| crystal | space group | case | theory | remark | result |
|---|---|---|---|---|---|
| AlN | - | Fe incorporated on the Al sublattice, charge state +1, 4 unpaired electrons, free-carrier scattering neglected, defect concentration 1 × 10²⁰ cm⁻³ | r²SCAN + T-matrix and Boltzmann transport | this method missed its lab check on dopants that give free carriers; leaves out scattering by the defect's spin or reorientation; sensitive to a small gap between the defect's levels | mean phonon-defect scattering rate τ⁻¹ at 2 THz from the mass perturbation V_M alone 0.14 ns⁻¹; mean phonon-defect scattering rate τ⁻¹ at 3 THz from the mass perturbation V_M alone 0.87 ns⁻¹; mean phonon-defect scattering rate τ⁻¹ at 4 THz from the mass perturbation V_M alone 3.7 ns⁻¹; mean phonon-defect scattering rate τ⁻¹ at 6 THz from the mass perturbation V_M alone 53 ns⁻¹; mean phonon-defect scattering rate τ⁻¹ at 8 THz from the mass perturbation V_M alone 53 ns⁻¹; mean phonon-defect scattering rate τ⁻¹ at 12 THz from the mass perturbation V_M alone 41 ns⁻¹ |
| cubic In2O3 | - | Pt incorporated on the In sublattice, In position of site symmetry S6, defect charge +1, defect density 1E20/cm³, electron-phonon scattering not included | r²SCAN + T-matrix and Boltzmann transport | this method missed its lab check on dopants that give free carriers | mean phonon-defect scattering rate τ⁻¹ at 0.5 THz from the mass perturbation V_M alone 0.0079 ns⁻¹; mean phonon-defect scattering rate τ⁻¹ at 1 THz from the mass perturbation V_M alone 0.14 ns⁻¹; mean phonon-defect scattering rate τ⁻¹ at 1.5 THz from the mass perturbation V_M alone 0.95 ns⁻¹; mean phonon-defect scattering rate τ⁻¹ at 2 THz from the mass perturbation V_M alone 5.3 ns⁻¹; mean phonon-defect scattering rate τ⁻¹ at 3 THz from the mass perturbation V_M alone 34 ns⁻¹; mean phonon-defect scattering rate τ⁻¹ at 4 THz from the mass perturbation V_M alone 27 ns⁻¹ |
| GaAs | - | Sn incorporated on the As sublattice, 1E20 defects/cc, defect charge -1, free-carrier scattering off | PBEsol (partly with r²SCAN force constants) + T-matrix and Boltzmann transport | the same calculation in r2SCAN missed its lab check on dopants that give free carriers | mean phonon-defect scattering rate τ⁻¹ at 0.5 THz from the mass perturbation V_M alone 0.0055 ns⁻¹; mean phonon-defect scattering rate τ⁻¹ at 1 THz from the mass perturbation V_M alone 0.12 ns⁻¹; mean phonon-defect scattering rate τ⁻¹ at 1.5 THz from the mass perturbation V_M alone 1.5 ns⁻¹; mean phonon-defect scattering rate τ⁻¹ at 2 THz from the mass perturbation V_M alone 8.5 ns⁻¹; mean phonon-defect scattering rate τ⁻¹ at 3 THz from the mass perturbation V_M alone 4.9 ns⁻¹; mean phonon-defect scattering rate τ⁻¹ at 4 THz from the mass perturbation V_M alone 3.4 ns⁻¹ |
| 4H-SiC | - | Ni incorporated on the C sublattice, 4H, C k site, +2 charge state, off-center Ni, resembling a vacancy–interstitial pair, free-carrier scattering neglected, defect concentration 1×10²⁰ cm⁻³ | PBEsol (partly with r²SCAN force constants) + T-matrix and Boltzmann transport | the same calculation in r2SCAN missed its lab check on dopants that give free carriers; from a small supercell, whose images affect the defect strongly | mean phonon-defect scattering rate τ⁻¹ at 2 THz from the mass perturbation V_M alone 0.26 ns⁻¹; mean phonon-defect scattering rate τ⁻¹ at 3 THz from the mass perturbation V_M alone 1.6 ns⁻¹; mean phonon-defect scattering rate τ⁻¹ at 4 THz from the mass perturbation V_M alone 6.9 ns⁻¹; mean phonon-defect scattering rate τ⁻¹ at 6 THz from the mass perturbation V_M alone 100 ns⁻¹; mean phonon-defect scattering rate τ⁻¹ at 8 THz from the mass perturbation V_M alone 93 ns⁻¹; mean phonon-defect scattering rate τ⁻¹ at 12 THz from the mass perturbation V_M alone 50 ns⁻¹ |
| monoclinic HfO2 | P21/c | H incorporated on the O sublattice, O_3c site, defect charge -1, off-site relaxation of H, n_def = 1×10²⁰ cm⁻³, without scattering by free carriers | HSE06 (partly with r²SCAN force constants) + T-matrix and Boltzmann transport | the same calculation in r2SCAN missed its lab check on dopants that give free carriers; the change in the bonds probably reaches beyond the atoms calculated; the host's anharmonic force constants fit less well than usual; rough, as an atom is too loosely held to be harmonic | mean phonon-defect scattering rate τ⁻¹ at 1.5 THz from the mass perturbation V_M alone 0.0078 ns⁻¹; mean phonon-defect scattering rate τ⁻¹ at 2 THz from the mass perturbation V_M alone 0.022 ns⁻¹; mean phonon-defect scattering rate τ⁻¹ at 3 THz from the mass perturbation V_M alone 0.097 ns⁻¹; mean phonon-defect scattering rate τ⁻¹ at 4 THz from the mass perturbation V_M alone 0.49 ns⁻¹; mean phonon-defect scattering rate τ⁻¹ at 6 THz from the mass perturbation V_M alone 6.7 ns⁻¹; mean phonon-defect scattering rate τ⁻¹ at 8 THz from the mass perturbation V_M alone 24 ns⁻¹ |
| InP | - | Cd incorporated on the In sublattice, 1E20 defects/cc, defect charge -1, free-carrier scattering off | PBEsol (partly with r²SCAN force constants) + T-matrix and Boltzmann transport | the same calculation in r2SCAN missed its lab check on dopants that give free carriers | mean phonon-defect scattering rate τ⁻¹ at 0.5 THz from the mass perturbation V_M alone 2.7e-05 ns⁻¹; mean phonon-defect scattering rate τ⁻¹ at 1 THz from the mass perturbation V_M alone 0.00068 ns⁻¹; mean phonon-defect scattering rate τ⁻¹ at 1.5 THz from the mass perturbation V_M alone 0.010 ns⁻¹; mean phonon-defect scattering rate τ⁻¹ at 2 THz from the mass perturbation V_M alone 0.055 ns⁻¹; mean phonon-defect scattering rate τ⁻¹ at 3 THz from the mass perturbation V_M alone 0.0070 ns⁻¹ |
| ZnO | - | Sb incorporated on the Zn sublattice, 1E20 defects/cc, defect charge +1, free-carrier scattering off | r²SCAN + T-matrix and Boltzmann transport | this method missed its lab check on dopants that give free carriers; the longest shear waves are probably too slow | mean phonon-defect scattering rate τ⁻¹ at 0.5 THz from the mass perturbation V_M alone 0.0095 ns⁻¹; mean phonon-defect scattering rate τ⁻¹ at 1 THz from the mass perturbation V_M alone 0.16 ns⁻¹ |
| wurtzite GaN | P63mc | Mo on Ga's site, charge +3, no free-carrier scattering, 1e20 defects/cm³ | r²SCAN + T-matrix and Boltzmann transport | this method missed its lab check on dopants that give free carriers | mean phonon-defect scattering rate τ⁻¹ at 1 THz from the mass perturbation V_M alone 0.0066 ns⁻¹; mean phonon-defect scattering rate τ⁻¹ at 1.5 THz from the mass perturbation V_M alone 0.036 ns⁻¹; mean phonon-defect scattering rate τ⁻¹ at 2 THz from the mass perturbation V_M alone 0.13 ns⁻¹; mean phonon-defect scattering rate τ⁻¹ at 3 THz from the mass perturbation V_M alone 1.0 ns⁻¹; mean phonon-defect scattering rate τ⁻¹ at 4 THz from the mass perturbation V_M alone 8.1 ns⁻¹; mean phonon-defect scattering rate τ⁻¹ at 6 THz from the mass perturbation V_M alone 11 ns⁻¹ |